{"formula": "Si3N4(0001) (β phase, NH2: 6.0 nm⁻², NH: 6.0 nm⁻²)", "case": "surface N atom (bonded to H and Si, and to Si of the adsorbate; donating an H bond to N; level with the adsorbate-free surface's top heavy atom) beside the adsorbed product of the step N-H* + SiH3(NSi2H6) → N-SiH2(NSi2H6)* + H2, surface coverage 0.67 nm⁻²", "xc": "r²SCAN ΔSCF on r²SCAN+rVV10 geometries", "remark": "its lab check passed, but had no case like this; the product may have lower forms", "N 1s core ionization energy (relative to the vacuum level of the surface with no adsorbate, calibrated using one experimental peak) [eV]": 401.46, "N 1s CLS relative to the substrate component [eV]": 1.04, "N 1s XPS shift due to initial-state effects, measured from the substrate's own peak [eV]": 0.64, "final-state contribution to the N 1s core-level shift relative to the substrate peak [eV]": 0.40}
{"formula": "the reaction CH2NH2* → CH2* + NH2* on Al-terminated D023-ZrAl3(110)", "xc": "harmonic transition-state theory on r²SCAN+rVV10//rev-vdW-DF2", "remark": "the same calculation in rev-vdW-DF2 missed its lab check on barriers", "decadic logarithm of the forward rate coefficient in s⁻¹ at 200 °C": -3.0, "decadic logarithm of the forward rate coefficient in s⁻¹ at 300 °C": 0.1, "decadic logarithm of the forward rate coefficient in s⁻¹ at 400 °C": 2.3, "log10 of the reverse rate constant in s⁻¹ at 300 °C, per site at unit coverages": -12.3}
{"formula": "single Zn atom adsorbed at a close-packed step of Rh(100)", "xc": "PBEsol", "remark": "the same calculation in r2SCAN+rVV10 missed its lab check on barriers", "upper-terrace surface diffusion activation energy, hop mechanism [eV]": 0.667, "hopping activation energy along the base of the step [eV]": 0.497, "activation energy for hopping down over the step edge, starting at the upper edge [eV]": 0.875, "ESB for a descending hop (descent transition state relative to terrace transition state) [eV]": 0.268, "exchange barrier for interlayer transport down the step, measured from the upper-edge site [eV]": 1.476, "Ehrlich–Schwoebel barrier for exchange (step-descent saddle energy minus terrace saddle energy) [eV]": 0.869}
{"formula": "Ni(Me-amd)2 adsorbed on Ni/Si-terminated NiSi(111) precovered with 2.6 H per nm²", "case": "1.54 nm² cell, Me-amd: N,N'-dimethylacetamidinate", "xc": "optB88-vdW//rev-vdW-DF2", "remark": "the same calculation in rev-vdW-DF2 missed its lab check on clean surfaces", "binding energy to the surface (negative if bound) [eV]": -4.61, "ΔE_ads relative to the clean surface (positive = weaker adsorption) [eV]": 0.36}
{"formula": "Nb (niobium)", "sg": "Im-3m, cubic", "case": "W on Nb's site at the 1/2⟨111⟩ screw dislocation, Burgers vector b = 1/2⟨111⟩, ξ = ⟨111⟩, linear defect density of 1 per 8.5 Å", "xc": "RPBE on PBEsol geometries", "remark": "the same calculation in r2SCAN missed its lab check in other metals; only the best place tried, as it's hardly bound or is repelled", "segregation energy to the dislocation, sign chosen so that positive means attraction [eV]": -0.01}
{"formula": "C on Si's site with added H near the interface of SiO2 on 4H-SiC(11-20)", "case": "2.3 Å into the 4H-SiC from interface 1", "xc": "r2SCAN", "remark": "one site in one model; shallow levels aren't counted; its depth differs with its charge", "q(E_F = E_VBM), 4H-SiC [e]": 1, "stable charge q for a Fermi energy at the 4H-SiC conduction-band edge [e]": -1}
{"formula": "adsorbed Ir(C2H4)2(acac) on iridium (211) carrying 7.7 NH/nm²", "case": "1.82 nm² cell, acac: acetylacetonate", "xc": "rev-vdW-DF2", "remark": "this method missed its lab check on clean surfaces", "binding energy to the surface (negative if bound) [eV]": -1.46}
{"formula": "alpha-Al2O3", "sg": "R-3c", "case": "Zn on Al's site next to interstitial H, net spin 0 μB at charge 0 and 1 μB at charge -1, in a metastable form at charge -1", "xc": "HISS + one-dimensional multiphonon theory with HSE06 coupling", "remark": "one charge is never the lowest (negative U); one vibration describes it poorly; from an extrapolated curve; such values missed their lab check badly, and real capture can be far faster", "direct non-radiative multiphonon capture cross-section for electrons at 300 K, defect initially in charge state 0 [cm²]": 1.7e-22}